Calculated properties

Task: estimate the r²SCAN result for a neutral missing iodine atom (v_{I}) in LiIO3 (No. 143) (30 atoms per supercell).
Answer: mean outward shift of the defect site's first shell of neighbours 0.278 Å and largest shift of a host atom 1.265 Å

Task: estimate the r²SCAN result for a neutral Al vacancy in CaMgAl4 (F-43m) (48-atom cell).
Answer: mean outward shift of the defect site's first shell of neighbours 0.016 Å and largest shift of a host atom 0.088 Å

Q: What does r²SCAN give for a neutral missing palladium atom (v_{Pd}) in Mg3Pd (No. 185) (24 atoms per supercell)?
A: The mean outward shift of the defect site's first shell of neighbours is 0.036 Å and the largest shift of a host atom is 0.196 Å.

Q: What does r²SCAN give for a neutral tin antisite on the silver site (Sn_{Ag}) in LaAg2Sn2 (No. 139) (25 atoms per supercell)?
A: The mean outward shift of the defect site's first shell of neighbours is 0.131 Å and the largest shift of a host atom is 0.176 Å.

Task: estimate the r²SCAN result for a neutral missing zirconium atom (v_{Zr}) (next to 3 Hf, 12 Zn and 1 Zr) in HfZr3Zn8 (No. 156) (36 atoms per supercell).
Answer: mean outward shift of the defect site's first shell of neighbours -0.023 Å and largest shift of a host atom 0.261 Å

Q: What does r²SCAN give for a neutral missing germanium atom (v_{Ge}) (site 2 of 7) in Sn5Ge7 (No. 156) (36 atoms per supercell)?
A: The mean outward shift of the defect site's first shell of neighbours is -0.516 Å and the largest shift of a host atom is 2.171 Å.

Task: estimate the r²SCAN result for a neutral missing ruthenium atom (v_{Ru}) (site 1 of 3) in Ru3IrCu2Al6 (No. 99) (48 atoms per supercell).
Answer: mean outward shift of the defect site's first shell of neighbours -0.004 Å and largest shift of a host atom 0.033 Å

Task: estimate the r²SCAN result for a neutral missing gallium atom (v_{Ga}) (next to 8 Ga and 4 Hf) in HfZrGa6 (No. 123) (32 atoms per supercell).
Answer: mean outward shift of the defect site's first shell of neighbours -0.064 Å and largest shift of a host atom 0.122 Å

Task: estimate the r²SCAN result for a neutral lutetium antisite on the aluminum site (Lu_{Al}) in Lu2ScAlO6 (No. 12) (40 atoms per supercell).
Answer: mean outward shift of the defect site's first shell of neighbours 0.186 Å and largest shift of a host atom 0.265 Å

Task: estimate the r2SCAN+D3(BJ) result for a neutral missing oxygen atom (v_{O}) (next to 4 Bi) in BaBi4O6Br2 (No. 139) (26 atoms per supercell).
Answer: mean outward shift of the defect site's first shell of neighbours -0.017 Å and largest shift of a host atom 0.296 Å

Q: What does r2SCAN+D3(BJ) give for a neutral Se-on-S antisite (site 3 of 3) in In5GaSe3S3 (P1) (36-atom cell)?
A: The mean outward shift of the defect site's first shell of neighbours is 0.047 Å and the largest shift of a host atom is 0.058 Å.

Q: What does r²SCAN give for a neutral missing arsenic atom (v_{As}) (site 2 of 2) in Y8As4PSe3 (No. 166) (32 atoms per supercell)?
A: The mean outward shift of the defect site's first shell of neighbours is 0.013 Å and the largest shift of a host atom is 0.038 Å.

Q: What does r²SCAN give for a neutral Mo vacancy (site 6 of 7) in WMo7N4 (Pmm2) (24-atom cell)?
A: The mean outward shift of the defect site's first shell of neighbours is 0.015 Å and the largest shift of a host atom is 0.270 Å.

Q: What does r2SCAN+D3(BJ) give for a neutral missing selenium atom (v_{Se}) in WSSe (No. 51) (24 atoms per supercell)?
A: The mean outward shift of the defect site's first shell of neighbours is -0.067 Å and the largest shift of a host atom is 0.088 Å.

Task: estimate the r²SCAN result for a neutral rhodium antisite on the silver site (Rh_{Ag}) in Rh2AgSe4 (No. 141) (28 atoms per supercell).
Answer: mean outward shift of the defect site's first shell of neighbours -0.140 Å and largest shift of a host atom 0.146 Å

Task: estimate the r²SCAN result for a neutral N vacancy (next to 4 Sc and 2 Zr) in Sc3ZrN4 (Cmmm) (32-atom cell).
Answer: mean outward shift of the defect site's first shell of neighbours 0.072 Å and largest shift of a host atom 0.081 Å